optPBE-vdW run on NaAlSe2 (I4/mcm) finished: ΔHf = -1.09 eV atom⁻¹